formula & case & theory & remark & product desorption energy [eV] \\
\hline
α-cristobalite SiO$_2$(101) with single silanols (one OH per surface Si) at 4.9 per nm² & reaction O-SiMe3* + ZrCp(NMe2)3 → O-Zr(C5H5)(NMe2)2* + SiMe3(NMe2) (inhibitor's displacement; following O-H* + SiMe3(NMe2) → O-SiMe3* + HNMe2; the grafted Si is bonded to one O of the surface), in-plane supercell area 1.63 nm² & RPBE//r2SCAN+rVV10 & not checked against measurements; includes a rearrangement after desorption & -2.75 \\